DFT results

## gaseous Ru(NH3), name: ammineruthenium
ωB97M-V//ωB97X-D3(BJ) results
remark: not checked against measurements
anion vertical detachment energy (anion consists of loosely bound fragments): 1.12 eV

## clean NiAl(110) slab, surface Ni atom (bonded to 6 Al and 3 Ni, and to N of the adsorbate; level with the adsorbate-free surface's top heavy atom) beside intact adsorbed benzotriazole, coverage 1.08 per nm²
r2SCAN on r2SCAN+rVV10 geometries results
net Bader charge of the nickel atom in the ground state: -1.19 e
Bader charge of Ni with the core hole (hole charge included): -0.48 e

## Cu in Fm-3m, free-standing 0.25 nm thick (110) film, 2 atomic layers, 300 K, current along [1-10]
r2SCAN results
remark: not checked against measurements
width-normalized ballistic conductance at ΔE_F = -0.2 eV: 4.26 G₀/nm
width-normalized ballistic conductance at ΔE_F = -0.1 eV: 4.49 G₀/nm
width-normalized ballistic conductance at ΔE_F = +0.1 eV: 4.82 G₀/nm
width-normalized ballistic conductance at ΔE_F = +0.2 eV: 4.98 G₀/nm

## a-InGaZnO (In:Ga:Zn = 4:2:3), Ga atom (neighbours O at 1.80, 1.84 and 1.93 Å; H at 1.58 Å; nearest metal Zn at 2.95 Å; 1.58 Å from the defect) at an O vacancy holding one H (charge +1; as H on metal; the missing O was bonded to 1 In, 1 Ga and 2 Zn; nearest metals Ga at 1.7 Å, Zn at 2.1 Å, In at 2.5 Å, Zn at 2.8 Å and Zn at 3.5 Å)
HSE06 on r2SCAN geometries results
remark: such values missed their lab check; a learned potential made the glass
⁷¹Ga quadrupolar coupling constant C_Q: 23.4 MHz
quadrupolar asymmetry: 0.40

## amorphous-phase InGaZnO4, O atom (bonded to 1 In and 2 Ga; 3.06 Å from the defect) at an O vacancy (charge 0; the missing O was bonded to 3 In and 1 Ga; nearest metals In at 1.8 Å, In at 2.0 Å, In at 2.2 Å, Ga at 2.4 Å and Ga at 3.3 Å)
r2SCAN results
remark: not checked against measurements; a learned potential made the glass; with the core hole its sign may differ
initial-state chemical shift of the O 1s binding energy from its mean in the defect-free film: 0.00 eV
initial-state contribution to the O 1s binding energy shift, referenced to the same atom with no defect present: 0.20 eV

## isolated neutral Al–Se atom pair, lowest electronic state found, spin-unrestricted
scalar-relativistic r2SCAN results
S² expectation value at an internuclear distance of 2 Å: 0.76

## fragmentation of gaseous BBrI⁺ to BI⁺ and a neutral Br atom
ωB97M-V//ωB97X-D3(BJ) results
remark: not checked against measurements
E_diss at 0 K: 5.23 eV

## amorphous Si3N4 film surface with NH2 and NH site densities of 4.3 and 4.3 nm⁻², respectively, reaction N-H* + MoCp2H2 → N-MoH(C5H5)2* + H2 (MoCp2H2 = bis(cyclopentadienyl)dihydridomolybdenum), 1.16 nm² cell
HSE06-D3(BJ)//r2SCAN+rVV10 results
remark: r2SCAN+rVV10 missed its lab check on barriers; its edge-sharing tetrahedra may be unusually reactive; one patch of a glass that a learned potential made; the slab has a lower form
activation barrier from the adsorbed state: 2.81 eV
E_TS relative to the separated reactants: 1.82 eV